Simulation summary

According to PBE, Ti4CN3 (space group Cmmm) (uniaxial ε_[001] = +1.6%, ε_⊥ = 0) has a mean distance to the nearest neighbour of 2.132 Å, a shortest distance from C to its first shell of neighbours of 2.117 Å and a longest distance from C to its first shell of neighbours of 2.141 Å.
At the r2SCAN level, CuBiO2 (space group Immm) ((010) biaxial strain, ε_∥ = -2.25%, ε_⊥ = 0) shows a mean distance to the nearest neighbour of 1.900 Å, a shortest distance from O to its first shell of neighbours of 1.804 Å and a longest distance from O to its first shell of neighbours of 1.804 Å.
According to r2SCAN, Ba2PbO4 (space group Pbam) (same cell size and shape as Sr2PbO4) has a mean distance to the nearest neighbour of 2.254 Å and a mean distance from the Ba site to its 7 nearest neighbours of 2.624 Å.
At the PBEsol level, Al2PAs (space group R3m) (uniaxial ε_[0001] = +1%, ε_⊥ = 0) shows a mean distance to the nearest neighbour of 2.401 Å, a shortest distance from Al to its first shell of neighbours of 2.383 Å and a longest distance from Al to its first shell of neighbours of 2.471 Å.